Calculated properties

formula, space group, method, remark, highest optical phonon frequency at Γ [cm^-1]
In2AsN, #123, HSE06, without LO-TO splitting, 255